crystal, symmetry, method, result
V4CrCo, "P4/mmm, tetragonal", DFT (r2SCAN), principal EFG component V_zz at the Cr site 0.63 ×10²¹ V/m²; EFG asymmetry parameter η at the Cr site 0.00; magnitude of the Cr quadrupole coupling constant 2.29 MHz; highest-frequency Cr NQR line 1.15 MHz; principal EFG component V_zz at the Co site -3.02 ×10²¹ V/m²; EFG asymmetry parameter η at the Co site 0.00
Ca2CuSi2, "C2/m, monoclinic", DFT (r2SCAN), principal EFG component V_zz at the Cu site 3.31 ×10²¹ V/m²; EFG asymmetry parameter η at the Cu site 0.05; magnitude of the Cu quadrupole coupling constant 17.6 MHz; highest-frequency Cu NQR line 8.81 MHz
SrRhPdAl5, "Imm2, orthorhombic", DFT (r2SCAN), principal EFG component V_zz at the Sr site 6.77 ×10²¹ V/m²; EFG asymmetry parameter η at the Sr site 0.15; magnitude of the Sr quadrupole coupling constant 49.9 MHz; highest-frequency Sr NQR line 8.30 MHz; principal EFG component V_zz at the Pd site 1.24 ×10²¹ V/m²; EFG asymmetry parameter η at the Pd site 0.73
Rb2CeO3, "C2/m, monoclinic", DFT (r2SCAN), principal EFG component V_zz at the Ce site 8.20 ×10²¹ V/m²; EFG asymmetry parameter η at the Ce site 0.17
CoRuP, "P4/nmm, tetragonal", DFT (r2SCAN), principal EFG component V_zz at the Co site 2.42 ×10²¹ V/m²; EFG asymmetry parameter η at the Co site 0.00; magnitude of the Co quadrupole coupling constant 24.6 MHz; highest-frequency Co NQR line 5.28 MHz; principal EFG component V_zz at the Ru site -11.1 ×10²¹ V/m²; EFG asymmetry parameter η at the Ru site 0.00
Zr3NbC2N2, "R-3m, rhombohedral", DFT (r2SCAN), principal EFG component V_zz at the N site -0.20 ×10²¹ V/m²; EFG asymmetry parameter η at the N site 0.00; magnitude of the N quadrupole coupling constant 0.101 MHz; highest-frequency N NQR line 0.076 MHz
Pd6Cu5Ag, Cmmm, DFT (r2SCAN), principal EFG component V_zz at the Ag site -1.69 ×10²¹ V/m²; EFG asymmetry parameter η at the Ag site 0.45
NaSr3CoO6, "R-3c, rhombohedral", r2SCAN+U, principal EFG component V_zz at the Na site -2.21 ×10²¹ V/m²; EFG asymmetry parameter η at the Na site 0.00; magnitude of the Na quadrupole coupling constant 5.55 MHz; highest-frequency Na NQR line 2.78 MHz; principal EFG component V_zz at the Sr site -9.03 ×10²¹ V/m²; EFG asymmetry parameter η at the Sr site 0.24